First-principles data

Crystal & Symmetry & System & Method & Computed energy band gap [eV] \\
\hline
MoNb & No. 227 & (111) facet, film 11.1 angstroms in thickness & HISS & 0.00 \\
In4PtSr & No. 63 & (110) facet, film 8.8 angstroms in thickness & HSE06 hybrid DFT & 0.00 \\
BiFeSc4 & No. 15 & - & mBEEF & 0.00 \\
ScPdSi & - & (11-20) film, about 11 Å thick (on the ordered crystal's own axes) & HSE06 hybrid DFT & 0.00 \\
Pt5Rh4 & - & (110) film, thickness ≈ 12 Å, indexed as {100} in the underlying cubic cell, Ir substituted for the outermost Pt & HSE06 hybrid DFT & 0.00 \\
MoSc5N6 & No. 12 & (010) facet, film 14.0 angstroms in thickness & HSE06 hybrid DFT & 0.00 \\
In8AlGaP6Sb4 & C2 & - & revM11 & 5.25 \\
CaZnGa3 & I4mm & (100) surface, 4.1 Å film & HSEsol & 0.00 \\